{"formula": "intermediate in the aqueous cleavage of the Si-C bond of SiF3-CH3 (a cluster model of a low-k organosilicate) by HF with H3O⁺", "case": "3 further explicit waters, etchant at 1 mol/L, its parts already together, associative path; at this point: adduct", "xc": "ωB97M-V/SMD//B3LYP-D4", "Si-C Wiberg bond order (bond to the leaving group)": 0.81, "intrinsic atomic orbital charge on the central Si [e]": 1.94, "intrinsic atomic orbital charge on the leaving C [e]": -0.94}
{"formula": "interstitial hydrogen in amorphous gallium zinc oxide (Ga:Zn = 5:1)", "xc": "r²SCAN", "remark": "a learned potential made the glass; the activation energy is too high, to judge by measurements", "standard deviation over samples of the long-range migration barrier from the deepest site (charge +1) [eV]": 0.29}
{"formula": "reaction SiH2N(C(CH3)(NCH(CH3)2))(CH(CH3)2)* → iPr-amd* + SiH2* on Ni/Si-terminated NiSi(010) (axes b < a < c)", "case": "iPr-amd: N,N'-diisopropylacetamidinate", "xc": "harmonic transition-state theory on r2SCAN+rVV10//rev-vdW-DF2", "remark": "the same calculation in rev-vdW-DF2 missed its lab check on barriers", "log10 of the forward rate constant in s⁻¹ (200 °C)": 4.6, "log10 of the forward rate constant in s⁻¹ (300 °C)": 6.0, "log10 of the forward rate constant in s⁻¹ (400 °C)": 7.0, "log10 of the backward rate constant in s⁻¹ (300 °C, per site at unit coverages)": -1.3}
{"formula": "IGZO", "sg": "P2/m, monoclinic", "case": "nitrogen substituting for oxygen next to a zinc vacancy, Ga and Zn ordered in rows, charge -2, spin 1/2, on the O site with 2 Ga and 2 Zn at a mean 2.03 Å, about Cs symmetry, nucleus: O with 2 Ga at 1.82 Å and 1 Zn at 2.15 Å, 3.09 Å from the atom with the most spin", "xc": "r2SCAN on HSE06 geometries", "quadrupole coupling eQVzz/h of ¹⁷O [MHz]": -5.22, "net spin on the atom (in its Voronoi cell) [electrons]": 0.008}
{"formula": "wurtzite GaN", "sg": "P63mc", "case": "As on N's site next to a vacancy of Ga, charge -2, spin 1/2, about Cs symmetry, nucleus: As with 3 Ga at 2.36 to 2.37 Å, part of the defect and with the most spin", "xc": "HSE", "quadrupole coupling eQVzz/h of ⁷⁵As [MHz]": 169, "field-gradient asymmetry η": 0.07, "net spin on the atom (in its Voronoi cell) [electrons]": 0.352, "net s spin on the atom (in its PAW sphere) [electrons]": 0.087, "net p spin on the atom (in its PAW sphere) [electrons]": 0.164, "net d spin on the atom (in its PAW sphere) [electrons]": -0.001}
{"formula": "α-cristobalite SiO2(101) with 4.9 single silanols per nm²", "case": "reaction O-AlMe2* → O-Al(CH2)* + CH4 (hydrogen transfer between ligands; following O-H* + AlMe3 → O-AlMe2* + CH4; the grafted Al is bonded to one O and one OH of the surface), 1.63 nm² cell", "xc": "ωB97M-V//r2SCAN+rVV10 with a CCSD(T) cluster correction", "remark": "not checked against measurements; a lower path may exist; other bonds change too", "reverse barrier (from the adsorbed products) [eV]": 4.47}
{"formula": "electron-impact fragmentation of CFI gas into the cation CI⁺ and the atomic anion F⁻", "xc": "B2GP-PLYP-D3(BJ)//ωB97X-D3(BJ)", "remark": "not checked against measurements", "thermochemical threshold energy at 0 K [eV]": 9.95}
{"formula": "star-C4 adsorbed on Ni-terminated δ-Ni2Si(100) (axes b < a < c)", "case": "star-C4: three bare carbon atoms around a fourth", "xc": "rev-vdW-DF2", "remark": "this method missed its lab check; the surface itself rearranges", "formation energy (against CH4(g) and H2(g)) [eV]": 8.86}
{"formula": "monoclinic HfO2", "sg": "P21/c", "case": "Au on Hf's site", "xc": "DD-RSH-CAM", "zero phonon line (hole capture at charge -2) [eV]": 3.83, "relaxation energy (hole capture at charge -2) [eV]": 1.38, "mean phonon energy (hole capture at charge -2) [meV]": 65, "lower bound on the Huang Rhys factor (hole capture at charge -2)": 21.1, "classical barrier to nonradiative capture (hole capture at charge -2) [eV]": 1.10, "emission peak if radiative (hole capture at charge -2) [eV]": 2.46}
{"formula": "gas-phase dissociative electron attachment e⁻ + CoCl2(PMe3) → CoCl(PMe3)⁻ + Cl", "xc": "r2SCAN-D4//ωB97X-D3(BJ)", "remark": "not checked against measurements; a ground state's spin is unsure", "thermochemical threshold energy at 0 K [eV]": 2.82}
{"formula": "amorphous Al2O3 with 7.2 OH/nm²", "case": "reaction O-H* + Mo(cht)(CO)3 → O-Mo(CO)3(cht·H)* (Mo(cht)(CO)3 = tricarbonyl(cycloheptatriene)molybdenum), supercell area of 1.11 nm²", "xc": "ωB97M-V//r2SCAN+rVV10", "remark": "r2SCAN+rVV10 missed its lab check on barriers; a lower path may exist; one patch of a glass that a learned potential made; the slab has a lower form", "activation barrier (from the adsorbed state) [eV]": 1.58, "transition-state energy (relative to the separated reactants) [eV]": 0.40}
{"formula": "CNTi2", "sg": "I41/amd, tetragonal", "case": "vacancy-mediated cobalt diffusion, alloy with ordered site occupancy, diffusing atom at a Ti lattice site, forming a pair with a missing Ti atom", "xc": "RPBE on r2SCAN geometries", "remark": "not checked against measurements", "solute-vacancy binding energy (positive if they attract) [eV]": 0.16}
{"formula": "Hf(NMe2)4 adsorbed on bare Mo(110)", "case": "coverage 0.89 per nm², intact", "xc": "r2SCAN+rVV10", "net Bader charge on the adsorbate [e]": -0.42, "work function change on adsorption [eV]": -1.68}
{"formula": "amorphous In-Ga-Zn oxide (In:Ga:Zn = 5:1:6)", "case": "O atom (neighbours Zn at 1.99 Å (which has 4 O), Zn at 2.05 Å (4 O), In at 2.12 Å (5 O), In at 2.20 Å (6 O)), defect-free, quenched sample 1, 1 eV broadening, energy scale calibrated to ZnO's measured peak", "xc": "r2SCAN with half a core hole", "remark": "such values missed their lab check; a learned potential made the glass", "onset of the O K-edge absorption (where the cross-section reaches 0.25 Mb) [eV]": 531.76, "centroid of the O K-edge absorption (over 528 to 548 eV) [eV]": 538.60, "peak energy of the O K-edge absorption (1st of 3 peaks) [eV]": 534.4, "peak energy of the O K-edge absorption (2nd of 3 peaks) [eV]": 538.4, "peak energy of the O K-edge absorption (3rd of 3 peaks) [eV]": 541.1}
{"formula": "Al7InN8", "sg": "Cm, monoclinic", "case": "molybdenum substituting for indium, atomically ordered alloy", "xc": "DD-RSH-CAM", "remark": "less sure for a partly filled d or f shell", "transition level above valence band (+3/+2) [eV]": 1.41, "transition level below conduction band (+3/+2) [eV]": 3.82, "transition level above valence band (+2/+1) [eV]": 1.97, "transition level below conduction band (+2/+1) [eV]": 3.25, "transition level above valence band (+1/0) [eV]": 4.17, "transition level below conduction band (+1/0) [eV]": 1.06}
{"formula": "iridium (111) surface, bare before adsorption, with 15.7 × 10¹⁴ H atoms/cm² adsorbed", "case": "reaction 1/2 H2(g) → H(surface), cell area 0.76 nm²", "xc": "rev-vdW-DF2//r2SCAN+rVV10", "remark": "r2SCAN+rVV10 missed its lab check", "mean reaction energy (from zero up to this coverage) [eV]": -0.34, "mean reaction energy (from 11.8 per nm² up to this coverage) [eV]": -0.15}